Computed values

compound  space group  system  theory  remark  result
amorphous phase of In-Ga-Zn-O with 1:1:2 cation stoichiometry  -  Ga atom (bonded to 4 O; 3.32 Å from the defect) at interstitial H (charge +1; as a hydroxyl; nearest metals In at 2.5 Å, Zn at 2.5 Å, Zn at 2.5 Å, Ga at 2.9 Å and In at 3.2 Å)  LAK on r2SCAN geometries  such values missed their lab check; a learned potential made the glass; the sign means little, as η is near 1  ⁷¹Ga QCC (C_Q) 13.4 MHz
an extra Mo atom in amorphous W64B20N16  -  relaxed from the largest voids, mean over sites  r2SCAN  not checked against measurements; a learned potential made the glass  insertion energy relative to bulk Mo 0.57 eV
amorphous InGaZnO4 of low density (4.75 g/cm³)  -  Ga atom (neighbours O at 1.83, 1.84 and 1.84 Å; H at 1.60 Å; nearest metal Zn at 2.94 Å; 1.6 Å from the defect) at an O vacancy holding one H (charge -1; as H on metal; the missing O was bonded to 1 Ga and 3 Zn; nearest metals Ga at 1.7 Å, Zn at 1.8 Å, Zn at 2.1 Å, Ga at 3.7 Å and In at 3.7 Å)  LAK on r2SCAN geometries  such values missed their lab check; a learned potential made the glass; it may ionize in a larger cell; metals trap two of the electrons, and in HSE06 such forms are almost never as stable as charge +1  ⁷¹Ga QCC (C_Q) 15.4 MHz; η_Q 0.59
the reaction CH2C(O)O* → CHC(O)O* + H* on Ru(10-11)  -  -  harmonic transition-state theory on r2SCAN+rVV10//rev-vdW-DF2  the same calculation in rev-vdW-DF2 missed its lab check on barriers  log10 of the forward rate constant in s⁻¹ at 200 °C 6.1; log10 of the forward rate constant in s⁻¹ at 300 °C 7.5; log10 of the forward rate constant in s⁻¹ at 400 °C 8.4; log10 of the reverse rate coefficient in s⁻¹ per surface site at 300 °C, for unit coverages of the reacting species 7.1
elemental silicon  Fd-3m, no. 227  (100) cleavage through a layer of substitutional As on Si sites, 1.69 As atoms/nm² (1 per 4 primitive in-plane cells), charge-neutral supercell, cleavage plane between atomic layers 1.36 Å apart, As in the crystal prior to cleavage  r2SCAN  -  partial charge on arsenic from Bader analysis -1.08 e; d_min(As-Si) 2.426 Å; sheet-normal dilatation -0.01 Å
aluminium nitride  P63mc, no. 186  wurtzite phase, under uniaxial tensile stress in the [2-1-13] direction  r2SCAN  -  lowest phonon frequency at 22.5% tensile strain (small-supercell wavevectors, translational modes excluded, negative if imaginary) 2.46 THz
gas-phase reaction SiH2Br2 → SiHBr + HBr  -  -  ωB97M-V//PBE0-D3(BJ)  not checked against measurements  ΔH_rxn at 298 K 262.8 kJ/mol
bare tungsten(110)  -  reaction [S]* + Hf(NO3)4 → NO3* + [S]Hf(NO3)3* at a full inhibitor layer of butanethiol (bound by BuSH → C4H9* + S* + ½ H2; 2.7 per nm²), less one molecule per cell,, 1.48 nm² surface unit cell, gas-phase pressure of 10 Pa  transition-state theory on rev-vdW-DF2//r2SCAN+rVV10  not checked against measurements; an upper limit; other bonds change too; with estimated vibrations  log10(r_net / s⁻¹) per site at 150 °C, competing reactions neglected 4.1; log10(r_net / s⁻¹) per site at 250 °C, competing reactions neglected 4.0; log10(r_net / s⁻¹) per site at 350 °C, competing reactions neglected 4.0
low-cristobalite SiO2(101) carrying 4.9 surface-bound NH2 species per nm²  -  reaction N-H* + HfCl4 → N-HfCl3* + HCl, 1.63 nm² surface unit cell, gas-phase pressure of 10 Pa  transition-state theory on HSE06-D3(BJ)//r2SCAN+rVV10  r2SCAN+rVV10 missed its lab check on sticking probabilities; the slab has a lower form; the surface is metastable, as it has a lower form  log10(r_net / s⁻¹) per site at 150 °C, competing reactions neglected -1.1; log10(r_net / s⁻¹) per site at 250 °C, competing reactions neglected 1.3; log10(r_net / s⁻¹) per site at 350 °C, competing reactions neglected 2.7; log10(r_net / s⁻¹) per site at 450 °C, competing reactions neglected 2.4
gaseous CH2SH  -  name: sulfanylmethyl radical  B2GP-PLYP-D3(BJ)//ωB97X-D3(BJ)  not checked against measurements  ionization energy without geometry relaxation 7.59 eV; negative-ion vertical detachment energy 1.20 eV
aqueous cleavage of the Si-O bond of SiF3-OSi(CH3)3 (a cluster model of a silylated oxide or low-k film) by acid hydrolysis with H3O⁺  -  3 additional explicit H₂O, etchant at 1 mol L⁻¹, associative reaction path  PBE0-D3(BJ)/SMD//B3LYP-D4  this method missed its lab check; the vibrations don't confirm a saddle  Gibbs free energy of the fourth transition state (Si-O bond cleavage) relative to the separated reactants at 25 °C 75.1 kJ/mol
In-doped rocksalt Al0.75Sc0.25N with 16.7% of the cation sites substituted  -  no applied stress, one SQS realization with cell contents Al28Sc12In8N48  r2SCAN+rVV10  this method missed its lab check  total energy difference with respect to the wurtzite phase 236.8 meV per formula unit